DFT results

Q: What does hybrid DFT (HSE06) give for a Si DB with three C nearest neighbours near the interface of SiO$_2$/4H-SiC, polar faces (0.8 Å into the 4H-SiC from interface 1, the Si face, (0001), of 4H-SiC against SiO2, total charge 0, reaction: Si-H + HF → Si-F + H2) (remark: one path at one site in one model; not checked against measurements)?
A: The activation barrier in the forward direction is 1.53 eV, the back-reaction barrier, E$_b$,rev is 2.01 eV and the energy change of the reaction (products minus reactants) is -0.48 eV.